Simulation summary

Crystal, Space group, System, Method, Remark, Principal ¹³C hyperfine value (smallest in size) [MHz], Principal ¹³C hyperfine value (middle in size) [MHz], Principal ¹³C hyperfine value (largest in size) [MHz], Core-polarization part of the isotropic ¹³C hyperfine coupling [MHz]
4H-silicon carbide, P63mc, "O_i-P_Si complex, 4H polytype, charge 0, spin 1/2, on the hexagonal site of Si, about Cs symmetry, nucleus: C with 4 Si at 1.88 to 1.89 Å, 4.43 Å from the atom with the most spin, mean of 2 alike", HSE06, this charge is never the stable one, 17.5, 17.6, 20.3, -0.43